Computed values

Within r2SCAN+rVV10, tin monoxide [#29] is found to have an exfoliation energy of 23.0 meV/Å², an exfoliation energy of 78 meV/atom and a layer ionisation energy of 5.63 eV. an Al₃Au₂IrZr₂Hf(100) slab [#38] (terminated by HfZr₂Ir over Au₂Al₃) was studied in r²SCAN, where its work function equals 4.31 eV. Within HSE06, the (11-20) surface of rhombohedral BaBiO3 [R-3] (ending in O over O and O, from the bulk band edges) is found to have an ionization energy of 5.05 eV. Within r²SCAN, a G-phase Co₁₆Nb₆Si₇(100) slab (terminated by 4 Co over 4 Co and Nb) is found to have a work function of 4.36 eV.